Ag2UF8 (space group No. 139) | PBEsol | lowest zone-centre optic mode frequency (negative when imaginary): -54.28 cm⁻¹
MgGa2Se3Te (space group No. 1), P1 ordering, 42% unlike pairs | HSE06 | total energy with respect to the P1 configuration with 50% unlike-atom pairs: 3.866 meV/atom
BaZn2As2 (space group No. 164), (0001)-plane biaxial strain: +1% | r2SCAN | ε_⊥ (normal to the (0001) plane): -0.533 %
NiTaF6 (space group No. 123), P4/mmm ordering, 67% unlike pairs | PBEsol+U (remark: doubtful) | energy difference ΔE with respect to the Fm-3m ordered configuration: 158.5 meV/atom
Hf2VC2N (space group Imm2) | PET-MAD-S 1.6 (machine-learned potential) | Voigt–Reuss–Hill shear modulus: 156.6 GPa | Hill-averaged Young's modulus: 387.6 GPa | Poisson's ratio (Hill): 0.237 | longitudinal wave velocity of the polycrystalline aggregate: 6.410 km/s | polycrystalline shear wave velocity: 3.761 km/s | Debye temperature derived from elastic moduli: 555.7 K
C10H8N2S (space group No. 2), external pressure of 3 GPa | HSE06+D3(BJ) (remark: without LO-TO splitting) | highest-frequency Γ mode without LO–TO splitting: 3284 cm⁻¹
YAgSSe (space group No. 4), external pressure of 8 GPa | AM05 | average volume per atom: 20.1 Å^3/atom
Y5SbBi4 (space group No. 87) | PBEsol | average DOS within approximately ±0.2 eV of the Fermi level: 0.159 states/eV per atom
AgSb2F12 (space group P-1) | rVV10 | average DOS within approximately ±0.4 eV of the Fermi level: 0.263 states/eV per atom | Voigt–Reuss–Hill shear modulus: 8.54 GPa | Hill-averaged Young's modulus: 22.47 GPa | Poisson's ratio (Hill): 0.315
Rb4BeAsP (space group No. 8) | PBEsol | polycrystalline shear wave velocity: 1.572 km/s | Debye temperature derived from elastic moduli: 158.2 K
MgCd2Zn3S6 (space group No. 156), P3m1 ordering, 21% unlike pairs | HSE06 | computed bandgap: 2.52 eV
FeCo2Ni2Pt (space group Amm2), Amm2 order with 50% unlike pairs | EAM (force field) | average volume per atom: 11.4 Å^3/atom
TaNiGa2 (space group No. 123) | AM05 | average DOS within approximately ±0.2 eV of the Fermi level: 0.510 states/eV per atom
KLiVF6 (space group No. 149) | HSE06 | computed bandgap: 3.16 eV
Cs2PbF2I4 (space group No. 139) | SevenNet-l3i5 (machine-learned potential) (remark: doubtful: it relaxed to a cell whose proportions differ from the given one's by over 8%) | E_form: -1.44 eV per atom
MnAu6Ag2 (space group No. 12), (100)-plane biaxial strain: +1.2% | LDA | average DOS within approximately ±0.2 eV of the Fermi level: 0.317 states/eV per atom | spin polarisation in the vicinity of the Fermi level: -7.65 % | highest spin moment of any atom: 4.128 Bohr magnetons